D022 titanium trialuminide (space group I4/mmm), (100) facet, 5.7 Å slab / RPBE / electron work function 4.28 eV
6R-calcium disilicide (space group R3̄m), (112̄0) facet, 9.7 Å slab / PBE+D3 / electron work function 3.85 eV
tungsten disilicide, (0001) film, about 9 Å thick, with tin in place of the outermost silicon / PBE / electron work function 3.65 eV
FeB-type titanium monosilicide, (001) facet, 10.0 Å slab / PBE / electron work function 4.08 eV
monoclinic cobalt monogermanide, (100) facet, 5.7 Å slab / PBEsol / electron work function 4.52 eV
InSbSe₃ (space group C2/m), sheet, 2 layers thick / vdW-DF-C09 / electron work function 5.57 eV
Hf₂TiC₃ (space group I4/mmm), (001) facet, 13.5 Å slab / rev-vdW-DF2 (remark: doubtful) / electron work function 4.27 eV
cesium graphite (space group P6/mmm), (101̄0) facet, 17.2 Å slab / PBEsol / electron work function 2.86 eV
WMoC (space group P2₁/c), (001) facet, 12.2 Å slab / PBE / electron work function 4.22 eV
VMoN₂ (space group P3̄m1), (101̄0) facet, 4.8 Å slab / r2SCAN / electron work function 4.53 eV
W₂MoSi₆ (space group Fmmm), (100) facet, 6.8 Å slab / r2SCAN / electron work function 4.29 eV
fluorite-type PtAl2 (space group Fm-3m), (110) surface, 8.4 Å film / PBE / electron work function 4.47 eV
TaNb (space group Cmmm), (010) surface, 13.9 Å film / PBE / electron work function 4.80 eV
Pd2InSb (space group Pmn21), (100) surface, 3.9 Å film / PBE / electron work function 4.11 eV
C54 titanium digermanide (space group Fddd), (010) facet, 10.8 Å slab / PBEsol / electron work function 4.63 eV
ZrReSi (space group P6̄2m), (101̄0) facet, 12.0 Å slab / PBEsol / electron work function 4.07 eV